Computed values

HISS gives a Si DB (N_3 back-bonds) with added O, Si<sub>3</sub>N<sub>4</sub> on polar Al<sub>0.25</sub>Ga<sub>0.75</sub>N, near-interface (1.0 Å into the amorphous Si3N4 from interface 2, the N face, (000-1), of Al0.25Ga0.75N against Si3N4) (remark: one site in one model; the site was built around H, so may be tight; a lower structure may be missing; the passivant also bonds to other atoms; not checked against measurements) an E<sub>b</sub>(O) at constant q = 0 (vs. free O atom, E<sub>b</sub> > 0 means bound) of 5.55 eV, an E<sub>b</sub>(O) at constant q = -1 (vs. free O atom, E<sub>b</sub> > 0 means bound) of 8.03 eV and an energy gain on capture of a neutral O atom from vacuum (Fermi level at the Al<sub>0.25</sub>Ga<sub>0.75</sub>N conduction-band minimum, positive if exothermic) of 8.03 eV.
r2SCAN meta-GGA gives a normal Si-Si bond with an extra O atom near the interface of SiO<sub>2</sub> on the (001) face of Si<sub>0.75</sub>Ge<sub>0.25</sub> strained to Si (1.6 Å into the Si0.75Ge0.25 from interface 1) (remark: one site in one model; not checked against measurements) an E<sub>b</sub>(O) at constant q = 0 (vs. free O atom, E<sub>b</sub> > 0 means bound) of 7.28 eV, an energy released on binding a free O atom when E<sub>F</sub> lies at the top of the Si<sub>0.75</sub>Ge<sub>0.25</sub> valence band of 7.28 eV, an energy cost of removing the bound O as a free atom with E<sub>F</sub> at mid-gap of Si<sub>0.75</sub>Ge<sub>0.25</sub> of 7.28 eV and an energy gain on capture of a neutral O atom from vacuum (Fermi level at the Si<sub>0.75</sub>Ge<sub>0.25</sub> conduction-band minimum, positive if exothermic) of 7.28 eV.
r2SCAN meta-GGA predicts that the oxygen–nitrogen-vacancy complex in the vicinity of the Si(001)–Si<sub>2</sub>N<sub>2</sub>O interface (0.2 Å into the Si from interface 1) (remark: one site in one model; includes a wider rearrangement of the stack; not checked against measurements) has an E<sub>b</sub>(O) at constant q = -1 (vs. free O atom, E<sub>b</sub> > 0 means bound) of 7.72 eV.